| Compound | Symmetry | System | Functional | Remark | Result |
|---|---|---|---|---|---|
| HfPtSe3Te | Cm | two-dimensional structure, layer count 1 | vdW-DF2 | doubtful: it includes the strain energy of another functional's geometry | formation enthalpy -0.56 eV atom⁻¹ |
| Ga2NP | - | (110) surface slab, ≈9-Å-thick layer with the outermost P substituted by Sb, indices in the ordered crystal's lattice basis | r²SCAN | - | calculated lowest direct bandgap 1.768 eV |
| Nb12MoAl3 | Pmmm | neutral Nb vacancy (site 1 of 5), 32-atom cell | r²SCAN | - | electronic density of states near the Fermi level (within about 0.4 eV) 0.989 states/eV per atom |
| MgZnSe2 | Cmmm | - | HSE | - | lattice constant a 9.889 Å; unit cell dimension b 10.12 Å; lattice constant c 4.143 Å; crystallographic density Dx 3.968 g/cm³; average distance from each atom to its closest neighbor 2.492 Å; average nearest-neighbor distance around Mg (CN = 4) 2.567 Å |
| CdZn3Se2Te2 | Cm | - | Stillinger-Weber (force field) | without LO-TO splitting | top zone-centre optical mode 305 1/cm |
| Au3Ga2Al | Pmmn | - | r²SCAN | - | formation enthalpy -0.24 eV atom⁻¹ |
| stannite Cu2HgSiTe4 | - | Ni(Cu), 1 out of 10 | r2SCAN+rVV10 | - | calculated energy of the lowest unoccupied state relative to the highest occupied state 0.000 eV |
| Y6Mn2Al2PS13 | P1 | - | r²SCAN | not the ground state | lattice constant a 6.156 Å; unit cell dimension b 9.647 Å; lattice constant c 9.671 Å |